We ran DD-r²SCAN on the Ti_i defect in 4H-carborundum (net spin 2 μB at charge +2 and 3 μB at charge +1) (remark: such values missed their lab check) and found that its vertical PL energy, conduction band electron captured by the defect at q = +2 is 1.12 eV, its vertical photoionization energy for electron emission from charge state +1 is 1.83 eV, its vertical transition energy for radiative hole capture, initial charge state +1 is 1.67 eV and its vertical valence-band-to-defect transition energy, initial charge +2 is 2.38 eV.
When the reaction WCl5 → WCl4* + Cl* on a-HfO2 (6.7 OH/nm²) (1.19 nm² cell) is calculated with r²SCAN+rVV10 (remark: this method missed its lab check on barriers; a higher saddle may lie on the way; one patch of a glass that a learned potential made; other bonds change too), the energy of the transition state with respect to the separated reactants is -2.67 eV.
We ran RPBE ΔSCF on r²SCAN+rVV10 geometries on a C atom (in CH3S; bonded to 3 H and S) of reacted MeSH (split into CH3S (on Ru) and H (on Ru)) on bare RuAl(110) (coverage 1.00 per nm²) (remark: not checked against measurements; other products may be lower) and found that its core-level C 1s binding-energy shift (relative to C bonded to 3 H and S in gaseous MeSH, after adding the adsorbate-free surface's work function) is -2.52 eV.
We ran r²SCAN + Boltzmann transport with a constant mean free path on AlB2 (aluminium diboride) (space group P6/mmm) (r2SCAN structure) (remark: this method missed its lab check) and found that its apparent carrier concentration from the magnitude of the mean Hall coefficient at 295 K is 4.86 ×10²² cm⁻³ and its 295 K Hall mobility per nm of MFP is 1.40 cm² V⁻¹ s⁻¹.
When the Σ7 (321)[-111] symmetric tilt grain boundary in bcc Ta is calculated with LAK + Landauer transport (remark: the same calculation in r2SCAN missed its lab check), the specific resistance (resistance × area) is 0.752 fΩ m², the mean electron reflectance is 55.3 % and the ballistic Landauer conductance per unit area is 0.7343 ×10¹⁵ S/m².
We ran r²SCAN on an O atom (bonded to 4 In at 2.17 to 2.30 Å) in a-InGaZnO (In:Ga:Zn = 10:1:1) (defect-free, quenched sample 4) (remark: such values missed their lab check; a learned potential made the glass) and found that its ¹⁷O C_Q is 2.24 MHz and its η (EFG) is 0.73.
When an isolated pair of neutral K and Ba atoms (lowest electronic state found, classical scattering by the repulsive part of the potential, K striking Ba at rest, by laboratory energy) is calculated with scalar-relativistic r²SCAN (remark: not checked against measurements), the nuclear stopping cross section at 128 eV is 230 eV Å², the nuclear stopping cross section at 385 eV is 398 eV Å², the nuclear stopping cross section at 1285 eV is 649 eV Å² and the nuclear stopping cross section at 3854 eV is 960 eV Å².
We ran harmonic transition-state theory on rev-vdW-DF2 on CH3C(CH2)C(CH2)CH2* + O* -> CH3C(CH)C(CH2)CH2* + OH* on Ru (10-15) (remark: this method missed its lab check on barriers) and found that its base-10 logarithm of the per-site forward rate constant in s⁻¹ at 200 °C and unit coverages is -4.4, its base-10 logarithm of the per-site forward rate constant in s⁻¹ at 300 °C and unit coverages is -1.3, its base-10 logarithm of the per-site forward rate constant in s⁻¹ at 400 °C and unit coverages is 0.8 and its log₁₀(k_−1/s⁻¹), reverse step, per site with θ = 1 for each reacting adsorbate, T = 300 °C is 0.2.